Calculated properties

Cu(hfac)(vtms) adsorbed on Al-terminated θ-CuAl2(001), hfac: hexafluoroacetylacetonate, vtms: vinyltrimethylsilane, SiC5H12; r²SCAN+rVV10//rev-vdW-DF2 (remark: the same calculation in rev-vdW-DF2 missed its lab check on binding energies); adsorption free energy in the harmonic approximation at 200 °C and 10 Pa: -2.04 eV; adsorption free energy in the harmonic approximation at 300 °C and 10 Pa: -1.72 eV; adsorption free energy in the harmonic approximation at 400 °C and 10 Pa: -1.41 eV
BHCl2 adsorbed on Co(0001); RPBE//rev-vdW-DF2 (remark: the same calculation in rev-vdW-DF2 missed its lab check on binding energies); adsorption free energy in the harmonic approximation at 200 °C and 10 Pa: 0.70 eV; adsorption free energy in the harmonic approximation at 300 °C and 10 Pa: 0.96 eV; adsorption free energy in the harmonic approximation at 400 °C and 10 Pa: 1.21 eV
Al(CH3)ClF on the mixed aluminum/iridium-terminated IrAl (110) surface; r²SCAN+rVV10//rev-vdW-DF2 (remark: the same calculation in rev-vdW-DF2 missed its lab check on binding energies); adsorption free energy in the harmonic approximation at 200 °C and 10 Pa: -0.97 eV; adsorption free energy in the harmonic approximation at 300 °C and 10 Pa: -0.69 eV; adsorption free energy in the harmonic approximation at 400 °C and 10 Pa: -0.41 eV
CH3CCC(CH3)O adsorbed on the Mo(110) surface; RPBE//rev-vdW-DF2 (remark: the same calculation in rev-vdW-DF2 missed its lab check on binding energies); adsorption free energy in the harmonic approximation at 200 °C and 10 Pa: -1.76 eV; adsorption free energy in the harmonic approximation at 300 °C and 10 Pa: -1.44 eV; adsorption free energy in the harmonic approximation at 400 °C and 10 Pa: -1.11 eV
HCHO adsorbed on Si-terminated HfSi(210) (axes b < c < a); rev-vdW-DF2 (remark: this method missed its lab check on binding energies); adsorption free energy in the harmonic approximation at 200 °C and 10 Pa: -0.62 eV; adsorption free energy in the harmonic approximation at 300 °C and 10 Pa: -0.36 eV; adsorption free energy in the harmonic approximation at 400 °C and 10 Pa: -0.10 eV
SiI4/TiSi(210) (Si termination, lattice parameters b < c < a); optB88-vdW//rev-vdW-DF2 (remark: the same calculation in rev-vdW-DF2 missed its lab check on binding energies; an adsorbate has partly split; some starts fell apart, so it may be short-lived); adsorption free energy in the harmonic approximation at 200 °C and 10 Pa: -1.71 eV; adsorption free energy in the harmonic approximation at 300 °C and 10 Pa: -1.46 eV; adsorption free energy in the harmonic approximation at 400 °C and 10 Pa: -1.21 eV
SiCl2/IrSi(011), Si-terminated, axes b < a < c; rev-vdW-DF2 (remark: this method missed its lab check on binding energies; some starts fell apart, so it may be short-lived); adsorption free energy in the harmonic approximation at 200 °C and 10 Pa: -1.70 eV; adsorption free energy in the harmonic approximation at 300 °C and 10 Pa: -1.43 eV; adsorption free energy in the harmonic approximation at 400 °C and 10 Pa: -1.17 eV
surface-bound SiCl3N(C(CH3)(NCH(CH3)2))(CH(CH3)2) on the Si-terminated (111) facet of CoSi2; optB88-vdW//rev-vdW-DF2 (remark: the same calculation in rev-vdW-DF2 missed its lab check on binding energies; a lower, chelated state may have been missed); adsorption free energy in the harmonic approximation at 200 °C and 10 Pa: 0.78 eV; adsorption free energy in the harmonic approximation at 300 °C and 10 Pa: 1.07 eV; adsorption free energy in the harmonic approximation at 400 °C and 10 Pa: 1.35 eV
C2H6 adsorbed on the W(110) surface; optB88-vdW//rev-vdW-DF2 (remark: the same calculation in rev-vdW-DF2 missed its lab check on binding energies); adsorption free energy in the harmonic approximation at 200 °C and 10 Pa: 0.67 eV; adsorption free energy in the harmonic approximation at 300 °C and 10 Pa: 0.86 eV; adsorption free energy in the harmonic approximation at 400 °C and 10 Pa: 1.05 eV
C2H4 adsorbed on Mo/Si-terminated tetragonal MoSi2(110); optB88-vdW//rev-vdW-DF2 (remark: the same calculation in rev-vdW-DF2 missed its lab check on binding energies); adsorption free energy in the harmonic approximation at 200 °C and 10 Pa: 0.12 eV; adsorption free energy in the harmonic approximation at 300 °C and 10 Pa: 0.39 eV; adsorption free energy in the harmonic approximation at 400 °C and 10 Pa: 0.65 eV
Ir(EtCp)(CO)2 adsorbed on Ir(111); optB88-vdW//rev-vdW-DF2 (remark: the same calculation in rev-vdW-DF2 missed its lab check on binding energies); adsorption free energy in the harmonic approximation at 200 °C and 10 Pa: -2.10 eV; adsorption free energy in the harmonic approximation at 300 °C and 10 Pa: -1.78 eV; adsorption free energy in the harmonic approximation at 400 °C and 10 Pa: -1.47 eV
C2H2(ads) on NbSi2(10-12) with Si termination; r²SCAN+rVV10//rev-vdW-DF2 (remark: the same calculation in rev-vdW-DF2 missed its lab check on binding energies); adsorption free energy in the harmonic approximation at 200 °C and 10 Pa: -1.67 eV; adsorption free energy in the harmonic approximation at 300 °C and 10 Pa: -1.41 eV; adsorption free energy in the harmonic approximation at 400 °C and 10 Pa: -1.15 eV
SiF3I(ads) on TaSi2(10-12) with Si termination; optB88-vdW//rev-vdW-DF2 (remark: the same calculation in rev-vdW-DF2 missed its lab check on binding energies); adsorption free energy in the harmonic approximation at 200 °C and 10 Pa: 0.79 eV; adsorption free energy in the harmonic approximation at 300 °C and 10 Pa: 1.03 eV; adsorption free energy in the harmonic approximation at 400 °C and 10 Pa: 1.27 eV
AlH2F adsorbed on the Rh(111) surface; rev-vdW-DF2 (remark: this method missed its lab check on binding energies; a bond is so stretched that an adsorbate may be little more than its pieces); adsorption free energy in the harmonic approximation at 200 °C and 10 Pa: -2.36 eV; adsorption free energy in the harmonic approximation at 300 °C and 10 Pa: -2.11 eV; adsorption free energy in the harmonic approximation at 400 °C and 10 Pa: -1.88 eV
CO adsorbed on the Ru(10-15) surface; rev-vdW-DF2 (remark: this method missed its lab check on binding energies); adsorption free energy in the harmonic approximation at 200 °C and 10 Pa: -0.96 eV; adsorption free energy in the harmonic approximation at 300 °C and 10 Pa: -0.71 eV; adsorption free energy in the harmonic approximation at 400 °C and 10 Pa: -0.46 eV
Si2Cl6 adsorbed on Si-terminated Mo5Si3(110); optB88-vdW//rev-vdW-DF2 (remark: the same calculation in rev-vdW-DF2 missed its lab check on binding energies); adsorption free energy in the harmonic approximation at 200 °C and 10 Pa: 0.61 eV; adsorption free energy in the harmonic approximation at 300 °C and 10 Pa: 0.87 eV; adsorption free energy in the harmonic approximation at 400 °C and 10 Pa: 1.12 eV
SiI4 adsorbed on the silicon-terminated (021) face of the C49 polymorph of TiSi2 (a axis shortest, b axis longest); optB88-vdW//rev-vdW-DF2 (remark: the same calculation in rev-vdW-DF2 missed its lab check on binding energies; some starts fell apart, so it may be short-lived); adsorption free energy in the harmonic approximation at 200 °C and 10 Pa: 0.56 eV; adsorption free energy in the harmonic approximation at 300 °C and 10 Pa: 0.83 eV; adsorption free energy in the harmonic approximation at 400 °C and 10 Pa: 1.08 eV
Si(CH3)3(N(C(CH3)(NCH(CH3)2))(CH(CH3)2)) adsorbed on Cu(111); r²SCAN+rVV10//rev-vdW-DF2 (remark: the same calculation in rev-vdW-DF2 missed its lab check on binding energies); adsorption free energy in the harmonic approximation at 200 °C and 10 Pa: 0.27 eV; adsorption free energy in the harmonic approximation at 300 °C and 10 Pa: 0.55 eV; adsorption free energy in the harmonic approximation at 400 °C and 10 Pa: 0.82 eV
AlH2(EtCp) adsorbed on Al/Co-terminated CoAl(110); rev-vdW-DF2 (remark: this method missed its lab check on binding energies; some starts fell apart, so it may be short-lived); adsorption free energy in the harmonic approximation at 200 °C and 10 Pa: -2.43 eV; adsorption free energy in the harmonic approximation at 300 °C and 10 Pa: -2.11 eV; adsorption free energy in the harmonic approximation at 400 °C and 10 Pa: -1.79 eV
adsorbed Al(CH3CH(CH2)CH3)F2 on the mixed Al–Rh-terminated (110) facet of RhAl; optB88-vdW//rev-vdW-DF2 (remark: the same calculation in rev-vdW-DF2 missed its lab check on binding energies); adsorption free energy in the harmonic approximation at 200 °C and 10 Pa: -0.72 eV; adsorption free energy in the harmonic approximation at 300 °C and 10 Pa: -0.43 eV; adsorption free energy in the harmonic approximation at 400 °C and 10 Pa: -0.15 eV
Al(CH3)ClF(ads) on Al3Ta(110) with Al termination; RPBE//rev-vdW-DF2 (remark: the same calculation in rev-vdW-DF2 missed its lab check on binding energies); adsorption free energy in the harmonic approximation at 200 °C and 10 Pa: 0.05 eV; adsorption free energy in the harmonic approximation at 300 °C and 10 Pa: 0.32 eV; adsorption free energy in the harmonic approximation at 400 °C and 10 Pa: 0.59 eV
Al(Me-amd)Cl2 adsorbed on Al-terminated RuAl(100), Me-amd: N,N'-dimethylacetamidinate; rev-vdW-DF2 (remark: this method missed its lab check on binding energies); adsorption free energy in the harmonic approximation at 200 °C and 10 Pa: -0.74 eV; adsorption free energy in the harmonic approximation at 300 °C and 10 Pa: -0.41 eV; adsorption free energy in the harmonic approximation at 400 °C and 10 Pa: -0.08 eV
CH3CH2CH2CH3 on the mixed cobalt/silicon-terminated CoSi (100) surface; optB88-vdW//rev-vdW-DF2 (remark: the same calculation in rev-vdW-DF2 missed its lab check on binding energies); adsorption free energy in the harmonic approximation at 200 °C and 10 Pa: 0.49 eV; adsorption free energy in the harmonic approximation at 300 °C and 10 Pa: 0.72 eV; adsorption free energy in the harmonic approximation at 400 °C and 10 Pa: 0.95 eV
CH3NH2 adsorbed on the Ni(111) surface; r²SCAN+rVV10//rev-vdW-DF2 (remark: the same calculation in rev-vdW-DF2 missed its lab check on binding energies); adsorption free energy in the harmonic approximation at 200 °C and 10 Pa: 0.01 eV; adsorption free energy in the harmonic approximation at 300 °C and 10 Pa: 0.25 eV; adsorption free energy in the harmonic approximation at 400 °C and 10 Pa: 0.50 eV
CH3Cl on the mixed aluminum/scandium-terminated Al3Sc (111) surface; rev-vdW-DF2 (remark: this method missed its lab check on binding energies); adsorption free energy in the harmonic approximation at 200 °C and 10 Pa: 0.47 eV; adsorption free energy in the harmonic approximation at 300 °C and 10 Pa: 0.68 eV; adsorption free energy in the harmonic approximation at 400 °C and 10 Pa: 0.89 eV
Al(dmap)I2 adsorbed on Al/Ni-terminated NiAl(110), dmap: 1-dimethylamino-2-propoxide; rev-vdW-DF2 (remark: this method missed its lab check on binding energies; a bond is so stretched that an adsorbate may be little more than its pieces; some starts fell apart, so it may be short-lived); adsorption free energy in the harmonic approximation at 200 °C and 10 Pa: -0.27 eV; adsorption free energy in the harmonic approximation at 300 °C and 10 Pa: 0.03 eV; adsorption free energy in the harmonic approximation at 400 °C and 10 Pa: 0.33 eV
O2 adsorbed on N/Ti-terminated TiN(100); r²SCAN+rVV10//rev-vdW-DF2 (remark: the same calculation in rev-vdW-DF2 missed its lab check on binding energies); adsorption free energy in the harmonic approximation at 200 °C and 10 Pa: -1.95 eV; adsorption free energy in the harmonic approximation at 300 °C and 10 Pa: -1.69 eV; adsorption free energy in the harmonic approximation at 400 °C and 10 Pa: -1.44 eV
NO(ads) on NiSi2(111) with Si termination; optB88-vdW//rev-vdW-DF2 (remark: the same calculation in rev-vdW-DF2 missed its lab check on binding energies; the surface itself rearranges); adsorption free energy in the harmonic approximation at 200 °C and 10 Pa: -0.49 eV; adsorption free energy in the harmonic approximation at 300 °C and 10 Pa: -0.22 eV; adsorption free energy in the harmonic approximation at 400 °C and 10 Pa: 0.04 eV
adsorbed Si3H8 on Ni–Si-terminated NiSi(010) (lattice constants ordered b < a < c); optB88-vdW//rev-vdW-DF2 (remark: the same calculation in rev-vdW-DF2 missed its lab check on binding energies; an adsorbate has partly split; some starts fell apart, so it may be short-lived); adsorption free energy in the harmonic approximation at 200 °C and 10 Pa: -0.12 eV; adsorption free energy in the harmonic approximation at 300 °C and 10 Pa: 0.17 eV; adsorption free energy in the harmonic approximation at 400 °C and 10 Pa: 0.46 eV
RuCl4 on Ru/Si-terminated RuSi(110) (CsCl prototype); optB88-vdW//rev-vdW-DF2 (remark: the same calculation in rev-vdW-DF2 missed its lab check on binding energies); adsorption free energy in the harmonic approximation at 200 °C and 10 Pa: -2.82 eV; adsorption free energy in the harmonic approximation at 300 °C and 10 Pa: -2.54 eV; adsorption free energy in the harmonic approximation at 400 °C and 10 Pa: -2.25 eV
(CH3)3CNH2 adsorbed on N-terminated ε-TaN(10-11); optB88-vdW//rev-vdW-DF2 (remark: the same calculation in rev-vdW-DF2 missed its lab check on binding energies); adsorption free energy in the harmonic approximation at 200 °C and 10 Pa: -0.73 eV; adsorption free energy in the harmonic approximation at 300 °C and 10 Pa: -0.46 eV; adsorption free energy in the harmonic approximation at 400 °C and 10 Pa: -0.20 eV
TiI4(ads) on Al3Ti(110) with Al termination; r²SCAN+rVV10//rev-vdW-DF2 (remark: the same calculation in rev-vdW-DF2 missed its lab check on binding energies; may include the slab's own magnetism); adsorption free energy in the harmonic approximation at 200 °C and 10 Pa: -1.28 eV; adsorption free energy in the harmonic approximation at 300 °C and 10 Pa: -1.01 eV; adsorption free energy in the harmonic approximation at 400 °C and 10 Pa: -0.73 eV